When Sb2O2ClF [Pc] is calculated with Meep, on r2SCAN+rVV10 with the gap of HSE06, the wire-grid extinction ratio at 193 nm is 40.8 dB and the wire-grid transmittance at 193 nm is 26 %.

We ran HSE on orthorhombic PtGeS [Pca21, no. 29] and found that its energy of formation is -0.71 eV per atom.